First-principles data

r2SCAN+rVV10 with HSE06 band edges gives the monoclinic La2Si2O7(011)/rhombohedral LaAlO3(10-14) heterojunction a band offset VBM(La2Si2O7) − VBM(LaAlO3) of 0.496 eV and a band offset CBM(La2Si2O7) − CBM(LaAlO3) of 2.20 eV.

r2SCAN+rVV10 with HSE06 band edges predicts that the zinc-blende BeTe(100)/cubic SrO(100) heterojunction has a band offset VBM(BeTe) − VBM(SrO) of 2.76 eV and a band offset CBM(BeTe) − CBM(SrO) of 0.365 eV.

r2SCAN+rVV10 with HSE06 band edges predicts that the tetragonal LiOH(001)/orthorhombic Sr2Ge(100) heterojunction has a band offset VBM(LiOH) − VBM(Sr2Ge) of -5.34 eV and a band offset CBM(LiOH) − CBM(Sr2Ge) of 0.0595 eV.

r2SCAN+rVV10 with HSE06 band edges gives Pnma MoO3(100) on P63/mmc WS2(0001) a band offset VBM(MoO3) − VBM(WS2) of -2.36 eV and a band offset CBM(MoO3) − CBM(WS2) of -0.664 eV.

r2SCAN+rVV10 with HSE06 band edges predicts that the cubic PbTiO3(110)/cubic La2O3(110) heterojunction has a band offset VBM(PbTiO3) − VBM(La2O3) of 0.435 eV and a band offset CBM(PbTiO3) − CBM(La2O3) of -1.77 eV.

r2SCAN+rVV10 with HSE06 band edges predicts that Fm-3m NaF(100) on I-42m Zr3GeO8(001) has a band offset VBM(NaF) − VBM(Zr3GeO8) of -1.45 eV and a band offset CBM(NaF) − CBM(Zr3GeO8) of 1.67 eV.

r2SCAN+rVV10 with HSE06 band edges predicts that the cubic BAs(110)/cubic SrTiO3(110) heterojunction has a band offset VBM(BAs) − VBM(SrTiO3) of 2.68 eV and a band offset CBM(BAs) − CBM(SrTiO3) of 1.10 eV.

r2SCAN+rVV10 with HSE06 band edges gives the hexagonal MoTe2(0001)/cubic Rb2O(111) heterojunction a band offset VBM(MoTe2) − VBM(Rb2O) of -0.269 eV and a band offset CBM(MoTe2) − CBM(Rb2O) of -1.81 eV.

r2SCAN+rVV10 with HSE06 band edges predicts that the trigonal Cs2PtC2(10-10)/cubic ZnSe(110) heterojunction has a band offset VBM(Cs2PtC2) − VBM(ZnSe) of 2.83 eV and a band offset CBM(Cs2PtC2) − CBM(ZnSe) of 2.00 eV.

r2SCAN+rVV10 with HSE06 band edges predicts that Fdd2 PtF4(010) on Imm2 SrSi6N8(010) has a band offset VBM(PtF4) − VBM(SrSi6N8) of -2.03 eV and a band offset CBM(PtF4) − CBM(SrSi6N8) of -3.17 eV.

r2SCAN+rVV10 with HSE06 band edges gives Ibam Na3AgO2(011) on I-42d CuInS2(101) a band offset VBM(Na3AgO2) − VBM(CuInS2) of -0.475 eV and a band offset CBM(Na3AgO2) − CBM(CuInS2) of 0.631 eV.

r2SCAN+rVV10 with HSE06 band edges predicts that P21/m HfSe3(001) on P-1 HfZrO4(001) [baddeleyite (001)] has a band offset VBM(HfSe3) − VBM(HfZrO4) of 2.07 eV and a band offset CBM(HfSe3) − CBM(HfZrO4) of -2.47 eV.

r2SCAN+rVV10 with HSE06 band edges predicts that Ibam Ba2ZnBi2(010) on Fm-3m Cs2TeCl6(100) has a band offset VBM(Ba2ZnBi2) − VBM(Cs2TeCl6) of 3.27 eV and a band offset CBM(Ba2ZnBi2) − CBM(Cs2TeCl6) of 0.115 eV.

r2SCAN+rVV10 with HSE06 band edges gives the trigonal Ac2O3(0001)/cubic InP(111)B heterojunction a band offset VBM(Ac2O3) − VBM(InP) of -1.98 eV and a band offset CBM(Ac2O3) − CBM(InP) of 1.52 eV.

r2SCAN+rVV10 with HSE06 band edges predicts that the cubic Ge(100)/tetragonal GeO2(100) heterojunction has a band offset VBM(Ge) − VBM(GeO2) of 3.32 eV and a band offset CBM(Ge) − CBM(GeO2) of 0.244 eV. When the interface of Ge with GeO2 is measured, the valence band offset is 3.8 eV (Ge's edge is the higher) and the conduction band offset is 0.6 eV (GeO2's edge is the higher).

r2SCAN+rVV10 with HSE06 band edges gives the rhombohedral Bi2GeTe4(0001)/trigonal Si3N4(10-10) heterojunction a band offset VBM(Bi2GeTe4) − VBM(Si3N4) of 1.38 eV and a band offset CBM(Bi2GeTe4) − CBM(Si3N4) of -4.42 eV.

r2SCAN+rVV10 with HSE06 band edges predicts that the cubic GaSb(110)/cubic LaAlO3(110) heterojunction has a band offset VBM(GaSb) − VBM(LaAlO3) of 3.73 eV and a band offset CBM(GaSb) − CBM(LaAlO3) of -0.528 eV.

r2SCAN+rVV10 with HSE06 band edges gives the cubic InAs(110)/hexagonal BeO(11-20) heterojunction a band offset VBM(InAs) − VBM(BeO) of 3.31 eV and a band offset CBM(InAs) − CBM(BeO) of -5.99 eV.

r2SCAN+rVV10 with HSE06 band edges gives the monoclinic Nb2O5(100)/orthorhombic AlInN2(010) [wurtzite (10-10)] heterojunction a band offset VBM(Nb2O5) − VBM(AlInN2) of -1.40 eV and a band offset CBM(Nb2O5) − CBM(AlInN2) of 0.193 eV.

r2SCAN+rVV10 with HSE06 band edges gives the orthorhombic PdSe2(001)/monoclinic Ga2O3(100) heterojunction a band offset VBM(PdSe2) − VBM(Ga2O3) of 2.68 eV.

r2SCAN+rVV10 with HSE06 band edges gives the orthorhombic GeS(001)/tetragonal BaHI(001) heterojunction a band offset VBM(GeS) − VBM(BaHI) of 1.07 eV and a band offset CBM(GeS) − CBM(BaHI) of -0.737 eV.

r2SCAN+rVV10 with HSE06 band edges gives R3m BaTiO3(11-20) on Pm-3m BaSnO3(100), fit 2 a band offset VBM(BaTiO3) − VBM(BaSnO3) of -1.09 eV and a band offset CBM(BaTiO3) − CBM(BaSnO3) of -0.00593 eV.

r2SCAN+rVV10 with HSE06 band edges predicts that Fddd Ag2SO4(111) on R-3m LaCuO2(11-20) has a band offset VBM(Ag2SO4) − VBM(LaCuO2) of -0.792 eV and a band offset CBM(Ag2SO4) − CBM(LaCuO2) of -1.45 eV.

r2SCAN+rVV10 with HSE06 band edges gives P3121 Te(10-10) on P-3m1 Ge2Sb2Te5(0001) a band offset VBM(Te) − VBM(Ge2Sb2Te5) of -0.0991 eV and a band offset CBM(Te) − CBM(Ge2Sb2Te5) of -0.0202 eV.

r2SCAN+rVV10 with HSE06 band edges predicts that the cubic Lu2Ti2O7(100)/cubic In2O3(100) heterojunction has a band offset VBM(Lu2Ti2O7) − VBM(In2O3) of 0.867 eV and a band offset CBM(Lu2Ti2O7) − CBM(In2O3) of 2.54 eV.

r2SCAN+rVV10 with HSE06 band edges gives Fm-3m NaBr(110) on Cc Cu2SiS3(010), fit 2 a band offset VBM(NaBr) − VBM(Cu2SiS3) of -2.70 eV and a band offset CBM(NaBr) − CBM(Cu2SiS3) of 0.134 eV.

r2SCAN+rVV10 with HSE06 band edges gives the cubic BeSe(110)/tetragonal BaCu2O2(100) heterojunction a band offset VBM(BeSe) − VBM(BaCu2O2) of -2.18 eV and a band offset CBM(BeSe) − CBM(BaCu2O2) of -1.43 eV.

r2SCAN+rVV10 with HSE06 band edges predicts that the rock-salt MgO(100)/hexagonal CdSe(10-10) heterojunction has a band offset VBM(MgO) − VBM(CdSe) of -1.28 eV and a band offset CBM(MgO) − CBM(CdSe) of 3.95 eV.

r2SCAN+rVV10 with HSE06 band edges predicts that the tetragonal NaMgAs(001)/scheelite-type HfGeO4(001) heterojunction has a band offset VBM(NaMgAs) − VBM(HfGeO4) of 5.22 eV and a band offset CBM(NaMgAs) − CBM(HfGeO4) of 0.735 eV.

r2SCAN+rVV10 with HSE06 band edges predicts that I41/a HfGeO4(112) on C2/c Y2SiO5(10-1) has a band offset VBM(HfGeO4) − VBM(Y2SiO5) of -0.404 eV and a band offset CBM(HfGeO4) − CBM(Y2SiO5) of -0.722 eV.

r2SCAN+rVV10 with HSE06 band edges gives P3121 Se(10-10) on I-42d CuInS2(110), fit 2 a band offset VBM(Se) − VBM(CuInS2) of 0.155 eV and a band offset CBM(Se) − CBM(CuInS2) of 0.541 eV.

r2SCAN+rVV10 with HSE06 band edges predicts that the rhombohedral AlF3(11-20)/cubic CaS(100) heterojunction has a band offset VBM(AlF3) − VBM(CaS) of -5.89 eV and a band offset CBM(AlF3) − CBM(CaS) of 1.46 eV.